{"compound": "monoclinic C20H12N4S4", "space_group": "C2/c, No. 15", "system": "at 2 GPa", "method": "PET-OMat-S+D3(BJ) (machine-learned potential)", "remark": "without LO-TO splitting", "highest-frequency Γ mode without LO–TO splitting [cm⁻¹]": 3201}
{"compound": "Ba2CoNiSb2", "space_group": "P-6m2", "method": "DFT-HSE06", "remark": "doubtful; without LO-TO splitting", "highest-frequency Γ mode without LO–TO splitting [cm⁻¹]": 223}
{"compound": "tetragonal RhPtAg2Al4 intermetallic", "space_group": "P4mm, No. 99", "method": "DFT-PBEsol", "remark": "without LO-TO splitting", "highest-frequency Γ mode without LO–TO splitting [cm⁻¹]": 353}
{"compound": "orthorhombic NbMoIr2Co4 intermetallic", "space_group": "Cmmm, No. 65", "method": "SevenNet-l3i5 (machine-learned potential)", "remark": "without LO-TO splitting", "highest-frequency Γ mode without LO–TO splitting [cm⁻¹]": 213}
{"compound": "rhombohedral scandium indium aluminum nitride (ScIn2Al2N5)", "space_group": "R3m, No. 160", "method": "PET-OMat-S (machine-learned potential)", "remark": "without LO-TO splitting", "highest-frequency Γ mode without LO–TO splitting [cm⁻¹]": 737}
{"compound": "triclinic C14H4S12", "space_group": "P-1, No. 2", "system": "at 4 GPa", "method": "rVV10", "remark": "without LO-TO splitting", "highest-frequency Γ mode without LO–TO splitting [cm⁻¹]": 3106}
{"compound": "tetragonal lanthanum nickel nitride (La3NiN3)", "space_group": "P4/mmm, No. 123", "method": "MACE-MPA-0 (machine-learned potential)", "remark": "without LO-TO splitting", "highest-frequency Γ mode without LO–TO splitting [cm⁻¹]": 495}
{"compound": "tetragonal Mn6GaSn intermetallic", "space_group": "P4/mmm, No. 123", "method": "DFT-PBEsol", "remark": "not the ground state; doubtful; without LO-TO splitting", "highest-frequency Γ mode without LO–TO splitting [cm⁻¹]": 291}
{"compound": "orthorhombic manganese vanadium boride (MnV2B4)", "space_group": "Immm, No. 71", "method": "DFT-PBEsol", "remark": "without LO-TO splitting", "highest-frequency Γ mode without LO–TO splitting [cm⁻¹]": 969}
{"compound": "tetragonal iron nickel germanide (FeNi6Ge)", "space_group": "P4/mmm, No. 123", "method": "DFT-PBEsol", "remark": "without LO-TO splitting", "highest-frequency Γ mode without LO–TO splitting [cm⁻¹]": 292}
{"compound": "cubic NbPt intermetallic", "space_group": "Pm-3m, No. 221", "method": "WC", "remark": "without LO-TO splitting", "highest-frequency Γ mode without LO–TO splitting [cm⁻¹]": 29}
{"compound": "monoclinic Y4Te3S4", "space_group": "C2/m, No. 12", "method": "PET-OMat-S (machine-learned potential)", "remark": "without LO-TO splitting", "highest-frequency Γ mode without LO–TO splitting [cm⁻¹]": 307}